First-principles data

Within B1WC, ordered Sc2Te2.5Se0.5 (C2) (remark: doubtful: it includes the strain energy of another functional's geometry) is found to have an E_mix (ref. Sc2Te3 and Sc2Se3, both R-3c) of 12.76 meV/atom. ordered Sc2Te1.5Se1.5 (C2) was studied in SCAN (remark: doubtful: it includes the strain energy of another functional's geometry), where its E_mix (ref. Sc2Te3 and Sc2Se3, both R-3c) equals 37.37 meV/atom.